Q: What does r2SCAN give for Al4B2N2As3P [P1]?
A: The cell volume per atom is 15 Å^3/atom.

Q: What does r2SCAN+D3(BJ) give for Hf2Sn2S5Se3 [Pm] (remark: doubtful: the gap is so narrow that the bands may be inverted)?
A: The electron effective mass is 0.39 m_0.